Calculated properties

Crystal	Space group	System	Functional	Remark	Result	observed
Ti2WTaC4	C2/m	-	DFT (PBEsol)	-	DOS within ~0.2 eV of E_F 0.339 states/eV per atom; arithmetic mean of the Voigt and Reuss shear moduli 219.7 GPa; Young's modulus E in the Hill approximation 534.9 GPa; Poisson's ratio (Voigt–Reuss–Hill average) 0.217; speed of sound (longitudinal, polycrystalline) 7.674 km s⁻¹; transverse wave speed c_T in a polycrystalline solid 4.612 km s⁻¹	-
ordered Pt3In0.5Al0.5	P4/mmm	-	DFT (PBEsol)	without LO-TO splitting	highest-frequency Γ mode without LO–TO splitting 252 cm⁻¹	-
ordered Sn2PbS0.5Te2.5	P3m1	-1.5% uniaxial strain along [11-20]	PBE0	doubtful: the cells may differ in a second way, such as a distortion that only some of them made, so their differences needn't come from the stated change	theoretical band gap E_g 0.99 eV	-
Mn2N	Pnnm	+2% biaxial strain in the (001) plane, other dimensions held	MS2	-	magnetization M 1.63 μB/atom	-
ordered Ba0.5Sr0.5AuSi	P-6m2	-	DFT (PBEsol)	-	formation energy -0.64 eV/atom	-
UB12	Fm-3m	-	DFT (r2SCAN)	-	formation energy -0.28 eV/atom	formation enthalpy -0.3454 eV/atom (298 K)
CaSiS3	Pm-3m	-	DFT (PBEsol)	-	Poisson's ratio (Voigt–Reuss–Hill average) 0.271; speed of sound (longitudinal, polycrystalline) 6.819 km s⁻¹; transverse wave speed c_T in a polycrystalline solid 3.822 km s⁻¹; Debye temperature from elastic wave velocities 472.0 K	-
PbSbAsO6	P312	on the lattice of BaSbAsO6	MACE-MPA-0 (machine-learned potential)	-	C44 21.14 GPa; Poisson's ratio (Voigt–Reuss–Hill average) 0.277; speed of sound (longitudinal, polycrystalline) 4.464 km s⁻¹; transverse wave speed c_T in a polycrystalline solid 2.480 km s⁻¹; Debye temperature from elastic wave velocities 331.8 K	-